DFT results

compound  space group  system  method  result  lab value
rock-salt silver(I) chloride  No. 225  keeping the NaCl lattice  GW (G0W0@LDA)  calculated energy band gap 2.43 eV  unstrained AgCl (Fm-3m): band gap = 3.33 eV (approximate)
MoSe2 (molybdenum diselenide)  -  ultrathin sheet  rVV10  conduction band minimum below the vacuum level 4.06 eV  -